DFT-HSE06 gives O-site Br in monoclinic HfO₂ (P2₁/c) (charge +2, spin 1/2, on the O site with 3 Hf at a mean 2.08 Å, about C1 symmetry, nucleus: O with 3 Hf at 2.04 to 2.15 Å, 2.64 Å from the atom with the most spin) (remark: this charge is never the stable one) an isotropic ¹⁷O hyperfine coupling a of -7.60 MHz, an axial ¹⁷O hyperfine coupling b (A∥ = a + 2b) of -6.12 MHz, a quadrupole coupling eQVzz/h of ¹⁷O of -0.91 MHz, a field-gradient asymmetry η of 0.32, a net spin on the atom (in its Voronoi cell) of 0.034 electrons and a net s spin on the atom (in its PAW sphere) of 0.001 electrons.